First-principles data

Task: estimate the PET-OMAD-S (machine-learned potential) result for Y2ZrZn3 (#164).
Answer: cell volume per atom 20.3 Å³/atom

Task: estimate the MS0 result for Hg4Tl8TeSeO2 (C2/m).
Answer: cell volume per atom 28.8 Å³/atom